Within r2SCAN meta-GGA, fcc Cu(110) with one adsorbed Ti atom per cell (108 Å² surface cell) is found to have a mean Cu-Ti bond length between added atoms and substrate of 2.73 angstrom.